First-principles data

- BaO3Zr in Pm-3m, no. 221, constrained to the BaNpO3 lattice: r2SCAN bulk modulus 85 GPa
- Al5P2Bi3 in Imm2: MACE-MPA-0 (machine-learned potential) bulk modulus 59 GPa